First-principles data

- gas-phase dissociative electron attachment e⁻ + Ir(acac)(chd) → Ir(acac)⁻ + chd, acac: acetylacetonato, chd: 1,3-cyclohexadiene: r2SCAN-D4//ωB97X-D3(BJ) (remark: not checked against measurements; a ground state's spin is unsure) reaction threshold energy from thermochemistry at 0 K 3.64 eV
- gas-phase dissociation SeHPh → SePh + H: B2GP-PLYP-D3(BJ)//ωB97X-D3(BJ) (remark: not checked against measurements) ΔE_diss(0 K) 3.00 eV
- gaseous PCl2(SMe), name: dichloro(methanethiolato)phosphine: ωB97M-V without VV10//ωB97X-D3(BJ) μ_tot 1.65 D
- dissociation of an isolated ZrH2F2 molecule into ZrHF2 and H⁻ upon capture of a free electron: CCSD(T)//ωB97X-D3(BJ) (remark: not checked against measurements) reaction threshold energy from thermochemistry at 0 K 2.43 eV